Crystal, Theory, Result
(10-13) ruthenium grain boundary (form 2) with both the spacious and the compressed lattice site vacant, PET-MAD (a learned potential), average segregation energy per defect -0.313 eV; γGB 3.71 J m-2; grain-boundary free volume 0.997 Å
Sn_Si defect coordinated to 2 Ti and 3 Si at site 3 in plane 2 of Si/a-Ti0.50Si0.50 junction sample 23, HSE06 with spin–orbit coupling, segregation energy ΔE_seg vs. bulk -0.187 eV; change in electron Schottky barrier height -0.0923 eV
O on Pt(111) under -2.2% strain, r2SCAN (VASP), E_ads(O) at 1/4 ML -1.08 eV; O adsorption energy (θ = 1/4 → 1/2 ML) -0.292 eV; oxygen adsorption energy for the coverage step from 1/2 to 1 ML 0.906 eV; Φ(1/4 ML) − Φ(clean) 0.11 eV
"single As hop via Si⁰-Si²⁺-O (Si(110)/SiO2 interface, model A, entry #40, r(Si-Si) = 2.33 Å, θ(Si-O-Si) = 145°, ε = +2.1%, q = +1)", hybrid DFT (HSE06), net energy change on hopping 1.09 eV; E_mig 2.14 eV
"silicon migration pathway O–Si(IV)–O at the interface between (001) silicon and SiO2 (model A, around site 31, 161° and 148° Si–O–Si angles)", "r2SCAN (CP2K, relaxed)", formation energy (reference: atom in c-Si) 4.53 eV; net energy change on hopping -0.936 eV
"Pb hopping along O-Ge(for Si⁴⁺)-O at a Si(001)/SiO2 interface, model A (around 1: Si-O-Si 118° and 132°) at +4.2% strain", PET-MAD (a learned potential), formation energy (reference: atom in c-Si) 1.03 eV; net energy change on hopping -1.06 eV
"As_Si at the a-Ti0.50Si0.50/Si contact (plane 4, site 1, 4 Si neighbours, sample 11)", DFT (r2SCAN), excess volume introduced by the dopant 2.38 Å^3; residual energy after dopant removal 0.00086 eV; unsigned residual change in volume following dopant removal 0.16 Å^3
Σ13(320) boundary of Rh with N segregated to the compact substitutional site, PET-MAD (a learned potential), average segregation energy per defect 0.407 eV; γGB 1.67 J m-2; grain-boundary free volume 0.702 Å
"Sb_Si at the a-Co0.50Si0.50/Si contact (plane 3, site 3, 4 Si neighbours, sample 2)", a tunnelling model on HSE06 with spin–orbit coupling, log10(ρc [Ω·cm²]) -9.30
"N hopping along Si²⁺-B(for O)-P(for Si⁴⁺) at a Si(001)/SiO2 interface, model B (across 32: Si-O-Si 168°) at +5.0% strain", PET-MAD (a learned potential), net energy change on hopping -0.205 eV; E_mig 2.38 eV
Σ7(123) GB of Co co-doped with S (interstitial position 1) and P (interstitial position 2), PET-OMATPES (a learned potential), average segregation energy per defect -1.71 eV; γGB -0.963 J m-2; grain-boundary free volume 0.907 Å
"N hopping along Ge(for Si¹⁺)-B(for O)-Ge(for Si³⁺) at a Si(001)/SiO2 interface, model B (across 31: Si-O-Si 167°) at +10.0% strain", PET-MAD (a learned potential), net energy change on hopping -0.596 eV; E_mig 1.84 eV